CF2O* → CF2* + O* on Rh(111); harmonic transition-state theory on rev-vdW-DF2 (remark: this method missed its lab check on barriers); log10 k_fwd (s⁻¹) at 200 °C: 3.2; log10 k_fwd (s⁻¹) at 300 °C: 5.0; log10 k_fwd (s⁻¹) at 400 °C: 6.2; log10 of the reverse reaction rate per site in s⁻¹ at unit coverages and 300 °C: 3.7; log10 of the probability of reaction per surface impingement from the gas at 300 °C: -7.4